Q: What does PBEsol give for BeZnSeTe (space group Pmm2) (-3% biaxial strain in the (010) plane, other dimensions held) (remark: without LO-TO splitting)?
A: The highest-frequency Γ mode without LO–TO splitting is 517 cm^-1.